First-principles data

Task: estimate the TASK result for Zn replacing Al near the interface of an amorphous Al2O3 layer on amorphous InGaZn4O7 (1.9 Å into the amorphous Al2O3 from interface 2, at a site bonded to 5 O) (remark: one site in one model; shallow levels aren't counted).
Answer: stable charge q between the valence and conduction band edges of a-InGaZn4O7 -1 e